DFT results

## SrB2C2 [I4/mcm], at 600 K
DFT-r2SCAN results
median heat-carrier speed in the least thermally conductive direction: 3.7 km/s
median lifetime of heat-carrying phonons along the direction of lowest thermal conductivity: 14 ps